Computed values

Q: What does DFT-r2SCAN give for cubic Laves phase HfZn₂?
A: The formation energy is -0.29 eV/atom.

Q: What does DFT-r2SCAN give for SrNbON in No. 186?
A: The formation energy is -1.81 eV/atom.

Task: estimate the LAK result for Mg₁₂Be₁₂Al₃Si₂₂P₄₇ in No. 1.
Answer: formation energy -0.43 eV/atom

Q: What does r2SCAN+rVV10 give for kesterite-type Cu₂ZnGeSe₄?
A: The formation energy is -0.42 eV/atom.